clean TiN(100) surface, surface Ti atom (bonded to 5 N and H, and to C of the adsorbate; 0.1 Å below the adsorbate-free surface's top heavy atom) beside intact adsorbed GaEt3, coverage 0.86 per nm² by r²SCAN ΔSCF on r²SCAN+rVV10 geometries (remark: its lab check passed, but had no case like this) → Ti 2p3/2 core-level shift with respect to the substrate line 0.08 eV, Ti 2p3/2 XPS shift due to initial-state effects, measured from the substrate's own peak 0.18 eV, Ti 2p3/2 core-level shift from the substrate line (final-state part only) -0.10 eV
bare TiSi<sub>2</sub> (001) substrate (C54 phase), surface Ti atom (bonded to 9 Si, and to N of the adsorbate; 2.1 Å below the adsorbate-free surface's top heavy atom) beside reacted NF3 (split into N (on Si and Ti), F (on Si) and 2 × F (on Ti)), coverage 0.64 per nm² by RPBE ΔSCF on r²SCAN+rVV10 geometries (remark: its lab check passed, but had no case like this; the thin slab distorts; the surface is metastable, as it has a lower form; other products may be lower) → Ti 2p3/2 core-level shift with respect to the substrate line 0.29 eV